According to r2SCAN, Ba2ScHO3 (space group I4mm) (at 600 K) has an a-axis lattice thermal conductivity of a single 100 nm grain of 2.4 W/m·K, an intragrain lattice thermal conductivity along b for a grain size of 100 nm of 2.4 W/m·K and a c-axis lattice thermal conductivity of a single 100 nm grain of 1.1 W/m·K.

At the r2SCAN level, LaSr2F7 (space group P3m1, trigonal) (remark: signs depend on the cell's orientation) shows a d15 coefficient of 5.6 pC/N, a d22 coefficient of -12.0 pC/N, a d31 coefficient of 1.1 pC/N and a d33 coefficient of -6.1 pC/N.

According to r2SCAN, CaZr(BO3)2 (space group R-3) has a heat of formation of -3.2 eV per atom.

At the r2SCAN level, Sc2Ti2N3 (space group C2/m) shows a heat of formation of -1.8 eV per atom.